DFT results

SevenNet-l3i5 (machine-learned potential) run on Mn2As3P5 (space group P1, No. 1) finished: bulk modulus K = 102 GPa
PET-OMat-S (machine-learned potential) run on NaGaAs (space group C2/m), -3% biaxial strain in the (001) plane, other dimensions held finished: lowest ω_opt(Γ) (< 0 if imaginary) = 76.61 cm⁻¹